Computed values

## Cu4ZrS4 (space group I-42m)
r2SCAN results
electron band mass: 0.77 m_e